First-principles data

1. Cl_O in a-InGaZnO$_4$, O site, original bond lengths Zn–O 1.97 Å, Ga–O 2.01 Å, In–O 2.11 and 2.54 Å: DD-PBE0 (remark: a learned potential made the glass; not checked against measurements; one site in one model; includes a lasting rearrangement of the glass) (+/-) level's depth below the conduction band minimum -0.42 eV